Simulation summary

* polar o-Hf0.5Zr0.5O2 with 3.12% of the cations replaced by Ba and 1.56% of the O sites left vacant as compensation, (001) film, -3% biaxial strain, Zr16Hf15BaO63 SQS cell, homogeneous polarization switching with polar and spacer layers interchanged: DFT (PBEsol) (remark: the same calculation in r2SCAN+rVV10 missed its lab check; real films switch at far lower fields) intrinsic coercive field from the path's steepest slope (forward) 13.6 MV/cm, intrinsic coercive field from the path's steepest slope (backward) 10.1 MV/cm
* Na-Ga co-doped wurtzite ZnO with 4.17% Na and 4.17% Ga on the cation sites, 0 GPa, one Zn44Na2Ga2O48 quasirandom supercell, spatially uniform +P to −P switching through P6_3/mmc: DFT-LDA (remark: the same calculation in r2SCAN+rVV10 missed its lab check; real films switch at far lower fields) intrinsic coercive field from the path's steepest slope (forward) 19.1 MV/cm, intrinsic coercive field from the path's steepest slope (backward) 18.7 MV/cm
* polar o-Hf0.5Zr0.5O2 with 3.12% of the cations replaced by Sr and 1.56% of the O sites left vacant as compensation, (001) film, 0% biaxial strain, Zr16Hf15SrO63 SQS cell, homogeneous polarization switching with polar and spacer layers interchanged: DFT-LDA (remark: the same calculation in r2SCAN+rVV10 missed its lab check; real films switch at far lower fields) intrinsic coercive field from the path's steepest slope (forward) 10.6 MV/cm, intrinsic coercive field from the path's steepest slope (backward) 9.6 MV/cm
* noncentrosymmetric orthorhombic Pca2₁ polymorph of ZrO2, (101) film, +3% biaxial strain, homogeneous switching via the tetragonal phase: r2SCAN+rVV10 (remark: this method missed its lab check; the tetragonal structure is distorted; real films switch at far lower fields) intrinsic coercive field from the path's steepest slope (forward) 3.3 MV/cm, intrinsic coercive field from the path's steepest slope (backward) 3.2 MV/cm